Q: What does PBEsol give for the band of the Si-O stretch of O bonded to Mo and Si (mixed with the Mo-O stretch of O bonded to Mo and Si; one mode per cell) at the reacting site after the step O-MoCl3(OH)* + H2O → O-MoCl2(OH)2* + HCl (earlier: MoCl5 binds at O-H and loses Cl as HCl, then H2O replaces the grafted group's Cl with OH, releasing HCl) on OH-terminated α-cristobalite SiO2(101) with 4.9 single Si-OH groups per nm² (in-plane cell area of 1.6 nm²) (remark: not checked against measurements; the product may have lower forms)?
A: The IR intensity per cell with the field normal to the surface is 380 km/mol.

Q: What does PBEsol give for the band of the Hf-Cl stretch of Cl bonded to Hf (mixed with the wag of NH2 bonded to Si; the higher in wavenumber of 2 such; 2 modes per cell) at the reacting site after the step N-H* + HfCl4 → N-HfCl3* + HCl on (10-10) face of beta-Si3N4 carrying 4.5 NH2 sites and 4.5 NH sites per nm² (in-plane cell area of 1.3 nm²) (remark: not checked against measurements; the product may have lower forms; less sure, as it couples to atoms that were held; rough, from few k-points)?
A: The sum of the two in-plane components of the infrared intensity per cell is 100 km/mol.

Q: What does rev-vdW-DF2 give for the band of the symmetric Ge-H stretch of GeH3 bonded to Ge (one mode per cell) at the reacting site after the step Ge2H6(g) → Ge2H5* + H* (at the two atoms of one dimer (bare Si and bare Ge)) on otherwise H-terminated Si(001)-2×1 (in-plane cell area of 2.4 nm²) (remark: not checked against measurements; the product may have lower forms)?
A: The IR intensity per cell with the field normal to the surface is 7.9 km/mol.

Q: What does PBEsol give for the band of the symmetric Si-Cl stretch of Cl bonded to Si (mixed with the skeletal bend at Si bonded to two Cl, O and Si; the 3rd highest in wavenumber of 3 such; one mode per cell) at the reacting site before the step O-Si(SiCl3)Cl2* + H2O → O-Si(SiCl3)Cl(OH)* + HCl (earlier: Si2Cl6 binds at O-H and loses Cl as HCl; SiCl3 = trichlorosilyl) on amorphous InGaZnO4 with 6.9 OH per nm² (1.2 nm² cell) (remark: not checked against measurements; one small patch, and a learned potential made the glass; rough, from few k-points)?
A: The sum of the two in-plane components of the infrared intensity per cell is 13 km/mol.